First-principles data

Ba3Ca [Fm-3m]
functional: HSE06
remark: doubtful
average vF: 2.485 10⁵ m/s

La₆AsP₃Se₂ [C2], (100)-plane biaxial strain: +2.4%
functional: r2SCAN
volume per atom: 29 A^3/atom

vanadium tetraphosphide [C2/m]
functional: PBEsol
electron-phonon resistivity at 300 K: 12 μΩ-cm

Zr₃MnO [Pm3̄m], ε = -3% along [110], all other strain components zero
functional: PBEsol
density of states within about 0.2 eV of the Fermi energy: 0.838 states/eV per atom
spin polarization near EF: -16.08 %
max. atomic spin moment ms: 3.268 Bohr magnetons
strain-induced change in total energy: 10.93 meV/atom
uniaxial tensile stress (negative in compression): -7.020 GPa

TiNiGe [P6̄2m]
functional: r2SCAN
mass density: 7.240 g/cm3
⟨dNN⟩: 2.459 Å
unit cell dimension a: 6.208 Å
lattice constant c: 3.695 Å
Ni-site bond length averaged over the 4 nearest neighbours: 2.392 Å
observed: TiNiGe (NiTiSi type, Pnma): density 7.11 g/cm³ (293 K, X-ray density, X-ray diffraction)

Sr₄ZnCdP₂As₂ [Pm]
functional: r2SCAN
remark: without LO-TO splitting
highest-frequency Γ mode without LO–TO splitting: 345 1/cm

BaTlO₆I [P312]
functional: PBEsol
compression modulus: 77 GPa

Cd4BeSeTe4 [I-4m2]
functional: LDA
electron effective mass: 0.09 mₑ

Ta₃TiRh₄ [I4/mmm]
functional: HSE06
wavenumber of the lowest-lying optical phonon at the Brillouin zone centre (negative if imaginary): 70.57 1/cm

HfZrAg2Cu2Al2 [P-4m2]
functional: r2SCAN+SOC
volume per atom: 16 A^3/atom

Sn₄Se₃S₅ [Cm]
functional: vdW-DF2
remark: doubtful: it includes the strain energy of another functional's geometry
enthalpy of formation: -0.4 eV per atom

Sc₃Zn₂Ga [P3̄m1], (0001)-plane biaxial strain: -1.6%
functional: HSEsol+SOC
calculated band-gap energy: 0.0 eV